| formula | space group | method | result |
|---|---|---|---|
| cubic antiperovskite MgNi₃C | - | r2SCAN meta-GGA | rms atomic displacement of magnesium per Cartesian direction at 298 K 0.099 Å; rms atomic displacement of nickel per Cartesian direction at 298 K 0.106 Å; rms atomic displacement of carbon per Cartesian direction at 298 K 0.072 Å |
| hollandite-type MnO₂ | - | r2SCAN+U | rms atomic displacement of manganese per Cartesian direction at 298 K 0.057 Å; rms atomic displacement of oxygen per Cartesian direction at 298 K 0.069 Å |
| 1T-PtSe₂ | P3̄m1, no. 164 | r2SCAN+rVV10 | rms atomic displacement of platinum per Cartesian direction at 298 K 0.080 Å; rms atomic displacement of selenium per Cartesian direction at 298 K 0.088 Å |
| W3Mo | Immm | r2SCAN meta-GGA | rms atomic displacement of tungsten per Cartesian direction at 298 K 0.047 Å; rms atomic displacement of molybdenum per Cartesian direction at 298 K 0.047 Å |
| SrV2O6 | Pnma | r2SCAN meta-GGA | rms atomic displacement of strontium per Cartesian direction at 298 K 0.088 Å; rms atomic displacement of vanadium per Cartesian direction at 298 K 0.072 Å; rms atomic displacement of oxygen per Cartesian direction at 298 K 0.094 Å |
| Ag3AuTe2 | I4132 | r2SCAN meta-GGA | rms atomic displacement of silver per Cartesian direction at 298 K 0.189 Å; rms atomic displacement of gold per Cartesian direction at 298 K 0.183 Å; rms atomic displacement of tellurium per Cartesian direction at 298 K 0.152 Å |
| rhombohedral Sr₃BiRhO₆ | R3̄c, no. 167 | r2SCAN meta-GGA | rms atomic displacement of strontium per Cartesian direction at 298 K 0.078 Å; rms atomic displacement of bismuth per Cartesian direction at 298 K 0.073 Å; rms atomic displacement of rhodium per Cartesian direction at 298 K 0.058 Å; rms atomic displacement of oxygen per Cartesian direction at 298 K 0.087 Å |
| Gd2S3-type Sc₂O₃ | Pnma, no. 62 | r2SCAN meta-GGA | rms atomic displacement of scandium per Cartesian direction at 298 K 0.069 Å; rms atomic displacement of oxygen per Cartesian direction at 298 K 0.075 Å |
| monoclinic Sr₃Ga₂N₄ | C2/c, no. 15 | r2SCAN meta-GGA | rms atomic displacement of strontium per Cartesian direction at 298 K 0.088 Å; rms atomic displacement of gallium per Cartesian direction at 298 K 0.069 Å; rms atomic displacement of nitrogen per Cartesian direction at 298 K 0.081 Å |
| Sr2Hf3S8 | C2/m | r2SCAN+rVV10 | rms atomic displacement of strontium per Cartesian direction at 298 K 0.108 Å; rms atomic displacement of hafnium per Cartesian direction at 298 K 0.097 Å; rms atomic displacement of sulfur per Cartesian direction at 298 K 0.105 Å |
| rhombohedral Zn₃FeCr₈S₁₆ | R3m, no. 160 | r2SCAN meta-GGA | rms atomic displacement of zinc per Cartesian direction at 298 K 0.088 Å; rms atomic displacement of iron per Cartesian direction at 298 K 0.084 Å; rms atomic displacement of chromium per Cartesian direction at 298 K 0.074 Å; rms atomic displacement of sulfur per Cartesian direction at 298 K 0.078 Å |
| monoclinic SrNbF₇ | P2₁/m, no. 11 | r2SCAN meta-GGA | rms atomic displacement of strontium per Cartesian direction at 298 K 0.095 Å; rms atomic displacement of niobium per Cartesian direction at 298 K 0.081 Å; rms atomic displacement of fluorine per Cartesian direction at 298 K 0.128 Å |
| monoclinic Ba₂Ti₆O₁₃ | C2/m, no. 12 | r2SCAN+U | rms atomic displacement of barium per Cartesian direction at 298 K 0.091 Å; rms atomic displacement of titanium per Cartesian direction at 298 K 0.065 Å; rms atomic displacement of oxygen per Cartesian direction at 298 K 0.081 Å |
| monoclinic PtAsS₄ | C2/m, no. 12 | r2SCAN+rVV10 | rms atomic displacement of platinum per Cartesian direction at 298 K 0.076 Å; rms atomic displacement of arsenic per Cartesian direction at 298 K 0.093 Å; rms atomic displacement of sulfur per Cartesian direction at 298 K 0.096 Å |
| orthorhombic YWN₃ | Cmcm, no. 63 | r2SCAN meta-GGA | rms atomic displacement of yttrium per Cartesian direction at 298 K 0.068 Å; rms atomic displacement of tungsten per Cartesian direction at 298 K 0.058 Å; rms atomic displacement of nitrogen per Cartesian direction at 298 K 0.077 Å |
| orthorhombic CsBi₂CuS₄ | Cmc2₁, no. 36 | r2SCAN+rVV10 | rms atomic displacement of cesium per Cartesian direction at 298 K 0.134 Å; rms atomic displacement of bismuth per Cartesian direction at 298 K 0.123 Å; rms atomic displacement of copper per Cartesian direction at 298 K 0.141 Å; rms atomic displacement of sulfur per Cartesian direction at 298 K 0.122 Å |
| triclinic Sb₈Se₃S₉ | P1̄, no. 2 | r2SCAN+rVV10 | rms atomic displacement of antimony per Cartesian direction at 298 K 0.129 Å; rms atomic displacement of selenium per Cartesian direction at 298 K 0.114 Å; rms atomic displacement of sulfur per Cartesian direction at 298 K 0.119 Å |
| tetragonal CdZnSe₂ | P4̄m2, no. 115 | r2SCAN+rVV10 | rms atomic displacement of cadmium per Cartesian direction at 298 K 0.135 Å; rms atomic displacement of zinc per Cartesian direction at 298 K 0.127 Å; rms atomic displacement of selenium per Cartesian direction at 298 K 0.114 Å |
| MgCr2O4 | Cmcm | r2SCAN+U | rms atomic displacement of magnesium per Cartesian direction at 298 K 0.090 Å; rms atomic displacement of chromium per Cartesian direction at 298 K 0.053 Å; rms atomic displacement of oxygen per Cartesian direction at 298 K 0.067 Å |
| CdZnS2 | Pmc21 | r2SCAN meta-GGA | rms atomic displacement of cadmium per Cartesian direction at 298 K 0.120 Å; rms atomic displacement of zinc per Cartesian direction at 298 K 0.112 Å; rms atomic displacement of sulfur per Cartesian direction at 298 K 0.102 Å |
| Sr2NiSbO6 | I4/m | r2SCAN+U | rms atomic displacement of strontium per Cartesian direction at 298 K 0.079 Å; rms atomic displacement of nickel per Cartesian direction at 298 K 0.059 Å; rms atomic displacement of antimony per Cartesian direction at 298 K 0.053 Å; rms atomic displacement of oxygen per Cartesian direction at 298 K 0.089 Å |
| tetragonal MgZnGeO₄ | P4₁22, no. 91 | r2SCAN meta-GGA | rms atomic displacement of magnesium per Cartesian direction at 298 K 0.068 Å; rms atomic displacement of zinc per Cartesian direction at 298 K 0.073 Å; rms atomic displacement of germanium per Cartesian direction at 298 K 0.055 Å; rms atomic displacement of oxygen per Cartesian direction at 298 K 0.069 Å |
| monoclinic AgFe(SeO₄)₂ | C2/m, no. 12 | r2SCAN+U | rms atomic displacement of silver per Cartesian direction at 298 K 0.162 Å; rms atomic displacement of iron per Cartesian direction at 298 K 0.096 Å; rms atomic displacement of selenium per Cartesian direction at 298 K 0.093 Å; rms atomic displacement of oxygen per Cartesian direction at 298 K 0.131 Å |
| orthorhombic Cs₂LiNd(BO₃)₂ | Pbcm, no. 57 | r2SCAN meta-GGA | rms atomic displacement of cesium per Cartesian direction at 298 K 0.132 Å; rms atomic displacement of lithium per Cartesian direction at 298 K 0.112 Å; rms atomic displacement of neodymium per Cartesian direction at 298 K 0.082 Å; rms atomic displacement of boron per Cartesian direction at 298 K 0.094 Å; rms atomic displacement of oxygen per Cartesian direction at 298 K 0.116 Å |
| trigonal IrGe₄ | P3₁21, no. 152 | r2SCAN meta-GGA | rms atomic displacement of iridium per Cartesian direction at 298 K 0.059 Å; rms atomic displacement of germanium per Cartesian direction at 298 K 0.079 Å |
| Cu2GeSe3 | Cc | r2SCAN meta-GGA | rms atomic displacement of copper per Cartesian direction at 298 K 0.130 Å; rms atomic displacement of germanium per Cartesian direction at 298 K 0.098 Å; rms atomic displacement of selenium per Cartesian direction at 298 K 0.102 Å |
| tetragonal NdOsSi₃ | I4mm, no. 107 | r2SCAN meta-GGA | rms atomic displacement of neodymium per Cartesian direction at 298 K 0.073 Å; rms atomic displacement of osmium per Cartesian direction at 298 K 0.058 Å; rms atomic displacement of silicon per Cartesian direction at 298 K 0.088 Å |
| pyrochlore iridate Y₂Ir₂O₇ | - | r2SCAN meta-GGA | rms atomic displacement of yttrium per Cartesian direction at 298 K 0.071 Å; rms atomic displacement of iridium per Cartesian direction at 298 K 0.048 Å; rms atomic displacement of oxygen per Cartesian direction at 298 K 0.071 Å |
| LaAs2P | Pm | r2SCAN meta-GGA | rms atomic displacement of lanthanum per Cartesian direction at 298 K 0.079 Å; rms atomic displacement of arsenic per Cartesian direction at 298 K 0.097 Å; rms atomic displacement of phosphorus per Cartesian direction at 298 K 0.088 Å |
| cubic Ag₃VTe₄ | P4̄3m, no. 215 | r2SCAN+rVV10 | rms atomic displacement of silver per Cartesian direction at 298 K 0.179 Å; rms atomic displacement of vanadium per Cartesian direction at 298 K 0.125 Å; rms atomic displacement of tellurium per Cartesian direction at 298 K 0.156 Å |
| layered LiCrO2 | R-3m | r2SCAN+U | rms atomic displacement of lithium per Cartesian direction at 298 K 0.115 Å; rms atomic displacement of chromium per Cartesian direction at 298 K 0.055 Å; rms atomic displacement of oxygen per Cartesian direction at 298 K 0.066 Å |
| hexagonal Zr₅CuSb₃ | P6₃/mcm, no. 193 | r2SCAN meta-GGA | rms atomic displacement of zirconium per Cartesian direction at 298 K 0.070 Å; rms atomic displacement of copper per Cartesian direction at 298 K 0.090 Å; rms atomic displacement of antimony per Cartesian direction at 298 K 0.070 Å |